{"formula": "tetragonal ordered Zr0.5Ti0.5Se2", "sg": "P-4m2", "xc": "PBEsol", "D(E) averaged from about 0.2 eV below to about 0.2 eV above E_F [states/eV per atom]": 0.129}
{"formula": "CoZrP2", "sg": "P4/nmm", "xc": "LDA", "D(E) averaged from about 0.2 eV below to about 0.2 eV above E_F [states/eV per atom]": 0.643}